Computed values

MACE-MPA-0 (machine-learned potential) run on BaSr4Nb4O15 [P3m1] (remark: doubtful: the cell and its end members may not have kept one structure) finished: energy of mixing from Ba5Nb4O15 and Sr5Nb4O15 in the P-3m1 structure = 0.865 meV/atom